{"compound": "RhCl(CO)2* + O* -> RhCl(CO)* + CO2* on Rh (211)", "method": "rev-vdW-DF2", "remark": "this method puts whole depositions too far uphill", "reaction energy (each species adsorbed separately) [eV]": 0.11}
{"compound": "the reaction CHC(O)CF2O* → CHC(O)CFO* + F* on Cu(111)", "method": "optB88-vdW//rev-vdW-DF2", "remark": "not checked against measurements", "reaction energy (each species adsorbed separately) [eV]": -0.51}
{"compound": "splitting of surface-bound SiCl3OC(CH3)(CHC(CH3)(O)) into surface-bound acac and SiCl3 fragments on the CoSi2(111) slab terminated by silicon", "system": "acac: acetylacetonate", "method": "r2SCAN+rVV10//rev-vdW-DF2", "remark": "not checked against measurements; a lower, chelated state may have been missed", "reaction energy (each species adsorbed separately) [eV]": -0.32}
{"compound": "CH3CH* -> CH3C* + H* on RhSi(011) with the MnP structure, Si-terminated, in the b < a < c setting", "method": "r2SCAN+rVV10//rev-vdW-DF2", "remark": "not checked against measurements", "reaction energy (each species adsorbed separately) [eV]": 0.88}
{"compound": "adsorbate reaction H2* + O* ⟶ OH* + H* on the (321) surface of molybdenum", "method": "RPBE//rev-vdW-DF2", "remark": "not checked against measurements", "reaction energy (each species adsorbed separately) [eV]": -0.44}
{"compound": "elementary step SiH2* + * → SiH* + H* on Co(0001)", "method": "optB88-vdW//rev-vdW-DF2", "remark": "not checked against measurements", "reaction energy (each species adsorbed separately) [eV]": -0.21}
{"compound": "otherwise adsorbate-free Si(001)-(2×1)", "system": "reaction C3H7* → H* + C3H6(g) (β-hydride elimination; the group's β H atom goes to the Si atom that bore the alkyl) at the two atoms of one dimer (Si-C3H7 and Si-H), A = 2.36 nm² per surface cell", "method": "HSE06-D3(BJ)//r2SCAN+rVV10", "remark": "not checked against measurements", "reaction energy (to the separated products) [eV]": 1.77}
{"compound": "the reaction 2 NH2* → NH3* + NH* on Mo/N-terminated β-Mo2N(001)", "method": "optB88-vdW//rev-vdW-DF2", "remark": "not checked against measurements; the program warned about an electronic state", "reaction energy (each species adsorbed separately) [eV]": -0.01}
{"compound": "the reaction SiI2OCH(CH2N(CH3)2)(CH3)* → dmap* + SiI2* on Ni-terminated δ-Ni2Si(100) (axes b < a < c)", "system": "dmap: 1-dimethylamino-2-propoxide", "method": "rev-vdW-DF2", "remark": "not checked against measurements; a bond is so stretched that an adsorbate may be little more than its pieces", "reaction energy (each species adsorbed separately) [eV]": 0.18}
{"compound": "a-Si3N4 with 4.3 NH2/nm² and 4.3 NH/nm²", "system": "reaction HexSH → C6H13S* + H* (by S-H scission, opening one of the surface's Si-N bonds; HexSH = hexanethiol), A = 1.16 nm² per cell", "method": "ωB97M-V//r2SCAN+rVV10", "remark": "not checked against measurements; its edge-sharing tetrahedra may be unusually reactive; one patch of a glass that a learned potential made; the slab has a lower form", "reaction energy (from the separated reactants to the adsorbed products) [eV]": -0.91}
{"compound": "amorphous Al2O3 film surface with an areal OH density of 7.2/nm²", "system": "reaction O-H* + B2H6 → O-B2H5* + H2, A = 1.11 nm² per cell", "method": "HSE06-D3(BJ)//r2SCAN+rVV10", "remark": "not checked against measurements; one patch of a glass that a learned potential made; the slab has a lower form", "reaction energy (from the separated reactants to the separated products, with the surface annealed) [eV]": -0.75}
{"compound": "the reaction WF6* + SiH3* → WF5* + SiH3F* on Si-terminated tetragonal WSi2(112)", "method": "r2SCAN+rVV10//rev-vdW-DF2", "remark": "this method puts whole depositions too far uphill", "reaction energy (each species adsorbed separately) [eV]": 0.14}
{"compound": "amorphous HfO2 film surface with an areal OH density of 6.7/nm²", "system": "reaction OH* + imidazole → N2C3H3* + H2O, A = 1.19 nm² per cell", "method": "ωB97M-V//r2SCAN+rVV10", "remark": "not checked against measurements; one patch of a glass that a learned potential made", "reaction energy (from the separated reactants to the adsorbed products) [eV]": -0.99, "reaction energy (from the separated reactants to the separated products, with the surface annealed) [eV]": 0.43}
{"compound": "TiN(111) surface with a full O monolayer at bulk-continuation N sites, one in three O present as O-H", "system": "reaction O-H* + Ru(EtCp)2 → O-Ru(EtCp)* + EtCpH (Ru(EtCp)2 = bis(ethylcyclopentadienyl)ruthenium) at a full inhibitor layer of trimethoxy(propyl)silane (bound by Si(nPr)(OMe)3 + H* → SiC5H13O2* + CH4O; 1.8 per nm²), A = 1.62 nm² per cell", "method": "optB88-vdW//r2SCAN+rVV10", "remark": "not checked against measurements", "reaction energy (from the separated reactants to the separated products) [eV]": 1.51}
{"compound": "reaction Al(Me-amd)* → Al* + Me-amd* on Ru(10-11)", "system": "Me-amd: N,N'-dimethylacetamidinate", "method": "RPBE//rev-vdW-DF2", "remark": "this method puts whole depositions too far uphill", "reaction energy (each species adsorbed separately) [eV]": -0.15}
{"compound": "reaction SiClI* → SiI* + Cl* on Si-terminated ZrSi2(021) (axes c < a < b)", "method": "optB88-vdW//rev-vdW-DF2", "remark": "not checked against measurements", "reaction energy (each species adsorbed separately) [eV]": -0.81}
{"compound": "otherwise clean Si(111)-2×2 with adatoms", "system": "reaction CH3* + H* → CH4(g) (recombinative desorption) at an adatom and the nearest rest atom (Si-CH3 and Ge-H), A = 1.54 nm² per surface cell", "method": "RPBE//r2SCAN+rVV10", "remark": "not checked against measurements", "reaction energy (to the separated products) [eV]": 0.59, "reaction energy (to the adsorbed products, before desorption) [eV]": 0.63, "desorption energy of the gaseous product [eV]": -0.04}
{"compound": "Re(0001) with 3.8×10¹⁴ Br/cm² on its terrace", "system": "etch step *ReBr2 + *Br → ReBr3(g) (the Re is an adatom, and takes Br from the terrace), surface area of 1.05 nm² per cell", "method": "rev-vdW-DF2//r2SCAN+rVV10", "remark": "not checked against measurements", "reaction energy (to the adsorbed product in its lowest form found) [eV]": 0.63}
{"compound": "non-crystalline SiCN hydrogenated to 39 at.% H (cell formula Si36N22C28H54)", "system": "reaction Si-N + H2 → Si-H + H-N of one molecule with one Si-N bond, site-averaged over 3 representative bonds", "method": "r2SCAN+rVV10", "remark": "this method missed its lab check on reaction energies; the glass is a bond-switching model", "reaction energy (from the free gas and the empty glass, negative if favourable) [eV]": 1.13}
{"compound": "adsorbate reaction BF* + H* ⟶ HF* + B* on the (110) surface of tungsten", "method": "RPBE//rev-vdW-DF2", "remark": "not checked against measurements", "reaction energy (each species adsorbed separately) [eV]": 2.04}
{"compound": "amorphous SiO2 film surface with an areal OH density of 4.1/nm²", "system": "reaction O-H* + SiH2(NEt2)2 → O-SiH2(NEt2)* + HNEt2 (SiH2(NEt2)2 = bis(diethylamino)silane), A = 1.45 nm² per cell", "method": "ωB97M-V//r2SCAN+rVV10", "remark": "not checked against measurements; one patch of a glass that a learned potential made; the reference surface relaxed to a lower form; the slab has a lower form", "reaction energy (from the separated reactants to the adsorbed products) [eV]": -1.48, "reaction energy (from the separated reactants to the separated products) [eV]": -0.92, "desorption energy of the gaseous product [eV]": 0.56}
{"compound": "reaction Ni(tmeda)Cl2* + H* → Ni(tmeda)Cl* + HCl* on Ni(111)", "system": "tmeda: tetramethylethylenediamine", "method": "rev-vdW-DF2", "remark": "this method puts whole depositions too far uphill", "reaction energy (each species adsorbed separately) [eV]": 0.57}
{"compound": "W native oxide, modeled as a-WO3 with 4.1 OH/nm²", "system": "reaction O-H* + HfCl4 → O-HfCl3* + HCl at a full inhibitor layer of bis(dimethylamino)dimethylsilane (bound by SiMe2(NMe2)2 + 2 H* → SiC4H13N* + C2H7N; 2.0 per nm²), less one molecule per cell,, A = 1.46 nm² per cell", "method": "rev-vdW-DF2//r2SCAN+rVV10", "remark": "not checked against measurements; one patch of a glass that a learned potential made", "reaction energy (from the separated reactants to the adsorbed products) [eV]": -1.86, "reaction energy (from the separated reactants to the separated products) [eV]": -1.42}
{"compound": "elementary step *BN → *B + *N on the Al-terminated (110) surface of Al3Ta", "method": "r2SCAN+rVV10//rev-vdW-DF2", "remark": "not checked against measurements", "reaction energy (each species adsorbed separately) [eV]": 1.60}
{"compound": "surface reaction NH3_ads → NH2_ads + H_ads on NiAl(110), Al/Ni termination", "method": "optB88-vdW//rev-vdW-DF2", "remark": "not checked against measurements", "reaction energy (each species adsorbed separately) [eV]": 0.11}
{"compound": "the reaction Al(C2H5)3* + ScBr3* → Al(C2H5)3Br* + ScBr2* on Al/Sc-terminated Al3Sc(111)", "method": "rev-vdW-DF2", "remark": "this method puts whole depositions too far uphill", "reaction energy (each species adsorbed separately) [eV]": 1.12}
{"compound": "the reaction Si(CH3)2(OC(CH3)(CHC(CH3)(O)))* → Si(CH3)(OC(CH3)(CHC(CH3)(O)))* + CH3* on Ir(111)", "method": "optB88-vdW//rev-vdW-DF2", "remark": "not checked against measurements", "reaction energy (each species adsorbed separately) [eV]": -0.30}
{"compound": "BPSG with an atomic ratio B:P:Si = 3:2:14 (modeled as Si28B6P4O75)", "system": "reaction Si-O + H2O → Si-OH + H-O of one molecule with one Si-O bond, one bond selected for low ETS, r = 1.62 Å, CN(attacked Si) = 4 O, CN(leaving O) = 2 Si, θ(Si–O–Si) = 144°", "method": "rev-vdW-DF2 on r2SCAN+rVV10 geometries", "remark": "the same calculation in r2SCAN+rVV10 missed its lab check on reaction energies; the glass is a bond-switching model", "reaction energy (from the free gas and the empty glass, negative if favourable) [eV]": -0.32}
{"compound": "clean Si(001)-2×1 with −1.5% in-plane biaxial strain", "system": "reaction Ga (second layer) + Si (top layer) → Ga (top layer) + Si (second layer) (direct exchange between the top two layers; the two bonded atoms swap places directly, with no adatom or vacancy to help), A = 2.29 nm² per surface cell", "method": "r2SCAN+rVV10", "remark": "not checked against measurements", "reaction energy [eV]": -0.52, "reaction energy (to the product, at the best site found) [eV]": -0.67}
{"compound": "reaction Co(CH3CH(CH2)CH3)Cl* + H* → CoCl* + CH3CH(CH3)CH3* on Al/Co-terminated CoAl(110)", "method": "rev-vdW-DF2", "remark": "this method puts whole depositions too far uphill; the program warned about an electronic state", "reaction energy (each species adsorbed separately) [eV]": -0.17}
{"compound": "elementary step HCO* + * → CO* + H* on Pt(111)", "method": "optB88-vdW//rev-vdW-DF2", "remark": "not checked against measurements", "reaction energy (each species adsorbed separately) [eV]": -0.87}
{"compound": "the reaction OH* → H* + O* on Si-terminated tetragonal MoSi2(112) precovered with 14.5 O per nm²", "system": "1.24 nm² cell", "method": "r2SCAN+rVV10//rev-vdW-DF2", "remark": "not checked against measurements; the surface itself rearranges; the layer rearranges into a lower form than its reference; the layer has a lower arrangement that the search missed; may include a further rebuilding of the surface", "reaction energy (each species adsorbed separately) [eV]": -0.36}